* tetragonal Zn$_{3}$Ir (I4/mmm): HSE06 lowest optical phonon at the zone centre (negative if imaginary) 98.94 cm⁻¹
* Ba2In2O5 (Ima2), +2% biaxial strain in the (001) plane: PBEsol lowest optical phonon at the zone centre (negative if imaginary) 77.81 cm⁻¹
* Ca2AgZn2 (Immm): PBEsol lowest optical phonon at the zone centre (negative if imaginary) 73.94 cm⁻¹, electron-phonon coupling constant λ 0.340, electrons' mean free path at 300 K 8.674 nm
* tetragonal MgSc$_{2}$Au (P4/mmm): HSE06 lowest optical phonon at the zone centre (negative if imaginary) 98.74 cm⁻¹
* cubic Sr$_{2}$AuAs (Fm$\bar{3}$m): LDA lowest optical phonon at the zone centre (negative if imaginary) 64.80 cm⁻¹
* hexagonal ordered GaTe$_{0.5}$S$_{0.5}$ (P6$_{3}$mc), under 1 GPa: LDA lowest optical phonon at the zone centre (negative if imaginary) 22.74 cm⁻¹
* cubic MnNi$_{7}$ (Fm$\bar{3}$m): r2SCAN lowest optical phonon at the zone centre (negative if imaginary) 141.7 cm⁻¹
* monoclinic Cd$_{2}$Hg$_{3}$STe$_{4}$ (Cm), -1.6% uniaxial strain parallel to [010]: r2SCAN lowest optical phonon at the zone centre (negative if imaginary) 15.67 cm⁻¹